We ran vdW-DF-cx on double perovskite strontium copper tungstate and found that its theoretical energy gap is 0.00 eV.